Heusler Co2MnSb / PBEsol / total magnetic moment per atom 1.49 Bohr magnetons per atom
Mg3Al2N4 (C2/c), -1.2% uniaxial strain along [100] / revTPSS / average electron effective mass 0.27 m_e
tetragonal Cu6SbSn (P4/mmm, tetragonal) / SevenNet-l3i5 (machine-learned potential) / B0 116 GPa
CsCl-type LiHg (Pm-3m), +0.75% uniaxial strain along [110] / PBEsol / DOS within ~0.2 eV of EF 0.296 states/eV per atom / average Fermi velocity 12.13 10⁵ m/s / strain energy Es 0.168 meV/atom / longitudinal stress in uniaxial tension (+) or compression (−) 0.301 GPa